When In3NPAs (P3m1) is calculated with GGA-PBEsol, the formation energy is 0.04 eV per atom.
We ran vdW-DF on ordered Mg0.8Zn0.2O (R-3m) (remark: doubtful: it includes the strain energy of another functional's geometry) and found that its formation energy is -2.64 eV per atom.
We ran RPBE on Sc5Al2N7 (R-3m) (remark: doubtful: it includes the strain energy of another functional's geometry) and found that its formation energy is -1.69 eV per atom.
When Pt2NiCu9 (P4/mmm) is calculated with GGA-PBEsol, the formation energy is -0.07 eV per atom.
When LiCd (P-6m2) is calculated with PBE+D3(BJ) (remark: doubtful: it includes the strain energy of another functional's geometry), the formation energy is -0.16 eV per atom.
When RuCoPd2Si8 (P2/m) is calculated with PET-OMat-S (machine-learned potential) (remark: doubtful: it relaxed to a cell whose proportions differ from the given one's by over 8%), the formation energy is -0.31 eV per atom.
We ran GGA-PBE on VTaO4 (Cmc2_1) (remark: not the ground state) and found that its formation energy is -2.42 eV per atom.
When In4PAs2Sb (Cm) is calculated with PET-MAD-S 1.6+D3(BJ) (machine-learned potential), the formation energy is -0.30 eV per atom.
We ran PBE+U on La5Os3CoO16 (P-1) and found that its formation energy is -2.74 eV per atom.
When ordered KTa0.5Nb0.5O3 (Amm2) is calculated with SevenNet-0 (machine-learned potential), the formation energy is -2.59 eV per atom.
When a two-dimensional (2D) nanosheet of AsSbSeTe2 is calculated with r²SCAN, the formation energy is -0.09 eV per atom.
When ZrSi4CGe4 (Cm) is calculated with PET-MAD-S 1.6 (machine-learned potential), the formation energy is 0.18 eV per atom.
We ran PET-OMAD-S (machine-learned potential) on Na2HCl (P4/mbm) and found that its formation energy is -0.88 eV per atom.
When Sr3NbTi2O9 (P4/mmm) is calculated with LAK (remark: doubtful: it includes the strain energy of another functional's geometry), the formation energy is -3.41 eV per atom.
When RuCo2PdSi8 (Pmmm) is calculated with r2SCAN+rVV10, the formation energy is -0.35 eV per atom.
When TaNbWC3 (P3m1) is calculated with SCAN (remark: doubtful: it includes the strain energy of another functional's geometry), the formation energy is -0.30 eV per atom.
We ran r²SCAN on In4P2BiSb (Cm) and found that its formation energy is -0.19 eV per atom.
We ran GGA-PBEsol on CuAu2In3 (P3m1) and found that its formation energy is 0.03 eV per atom.
When LuTaO4 (P-4m2) is calculated with MACE-MPA-0 (machine-learned potential), the formation energy is -3.29 eV per atom.
We ran r2SCAN+rVV10 on NaAlNBr (R3m) (remark: doubtful: it includes the strain energy of another functional's geometry) and found that its formation energy is -0.23 eV per atom.
When Cs2FCl (R-3m) is calculated with r²SCAN, the formation energy is -2.53 eV per atom.
When Pt3TeO6 (R3) is calculated with GGA-PBE (remark: doubtful: it includes the strain energy of another functional's geometry), the formation energy is -0.14 eV per atom.
We ran GGA-PBE on Sr2Cd4TlIn (R-3m) (remark: doubtful: it includes the strain energy of another functional's geometry) and found that its formation energy is -0.23 eV per atom.
When ordered GeS0.5Se0.5 (Pmm2) is calculated with GGA-PBEsol (remark: doubtful: it includes the strain energy of another functional's geometry), the formation energy is -0.25 eV per atom.